## KZnScTe3 (potassium zinc scandium telluride) (space group Cmcm), (130) slab
r2SCAN results
specific surface energy: 0.29 J/m^2

## YHfF7 (yttrium hafnium fluoride) (space group P2_1), gap: own, wavelength: 589, thickness: 500
r2SCAN results
computed blueshift of the optical absorption onset from the electronic band gap: 0.38 eV
computed Kane parameter Ep for the transition across the lowest direct bandgap: 0.00 eV
589 nm refractive index: 1.45
589 nm birefringence: 0.012

## orthorhombic perovskite CaCrO3, transition: Néel
HSE06 fit to orders results
mean-field Néel temperature T_N from HSE06 energy mapping: 97 K
Curie-Weiss temperature from HSE06 energy mapping: -64 K
spin-wave bandwidth (HSE06, total-energy mapping): 30 meV
magnon velocity from HSE06 energy mapping: 11.2 km s⁻¹

## PuVSi3 (plutonium vanadium silicide) (space group P6_3/mmc)
r2SCAN results
cell volume per atom: 16.6 Å3/atom

## SrY2O4 (space group Pnma), temperature: 600, mass of: Sr, mass: 137.3
Boltzmann equation in r2SCAN, with Sr's mass set to 137.3 results
κl,avg (600 K, BTE, r2SCAN, mass of one element modified): 2.14 W/(m·K)
phonon thermal conductivity κph in the highest-κ direction at 600 K, from the Boltzmann equation with r2SCAN and a modified mass for one element: 3.35 W/(m·K)
lattice thermal conductivity along the least conductive direction at 600 K (BTE, r2SCAN, one element's atomic mass modified): 1.44 W/(m·K)
r2SCAN-BTE phonon thermal conductivity anisotropy factor (highest/lowest direction) at 600 K after changing the atomic mass of one element: 2.32
isotopically pure average lattice thermal conductivity at 600 K (r2SCAN, BTE, one element's mass changed): 2.14 W/(m·K)
mean phonon Γ/ω at 600 K (r2SCAN BTE, atomic mass of one species altered): 5.55 %

## MgCd2Te3 (magnesium cadmium telluride) (space group Cc)
r2SCAN+rVV10 results
highest piezoelectric coupling k² for thickness-longitudinal vibration: 0.3 %
maximum longitudinal piezoelectric strain coefficient: 3.5 pC/N
largest e33 over all crystal orientations: 0.13 C m⁻²
highest e31,f of a substrate-clamped film: 0.13 C m⁻²
highest longitudinal piezoelectric g constant: 43.1 mV m/N
max. harvester FoM e31,f²/ε: 0.2 GPa

## EuLu2O4 (europium lutetium oxide) (space group Pnma)
HSE06 results
computed energy gap: 2.06 eV

## Zn2Ti3O8 (zinc titanium oxide) (space group P6_3mc), gap: HSE06, wavelength: 450, thickness: 500
an independent-particle absorption spectrum (r2SCAN, shifted to HSE06's gap) results
computed blueshift of the optical absorption onset from the electronic band gap: 0.08 eV
450 nm refractive index: 2.33
450 nm birefringence: 0.237

## germanium diselenide (space group Fd-3m)
r2SCAN results
shear elastic modulus: 24 GPa
Young modulus: 61 GPa
expt.: GeSe2 (amorphous): shear modulus = 10 GPa, Young's modulus = 27.5 GPa

## Ag2BeSiS4 (space group I-4)
r2SCANh results
computed lowest direct bandgap: 3.55 eV
computed energy gap including spin-orbit interaction: 3.38 eV
crystal density: 4.14 g/cc
formation energy ΔEcp relative to the most competing phases: -4 meV atom⁻¹

## Ni-Ti-Al compound Ni2TiAl (space group Fm-3m)
linear response in r2SCAN results
electron-phonon mass enhancement parameter λ at the r2SCAN level: 0.62

## V-Pd compound VPd (space group P4/mmm)
r2SCAN results
computed energy gap: 0.00 eV